DFT results

near-interfacial V_O defect with one S atom added, a-HfO2 on a-In2O3, at a depth of 5.4 Å in amorphous HfO2 from interface 1 by HSE06 (remark: one site in one model; a metastable level; the defect moves or rebonds away from this site; a nearby site is lower; a lower state of another sort isn't counted; includes a wider rearrangement of the stack; an unsure charge correction; its depth differs with its charge; this method missed its lab check) → trap energy ET − EV for the +5/+4 transition, with respect to the a-In2O3 valence band 1.05 eV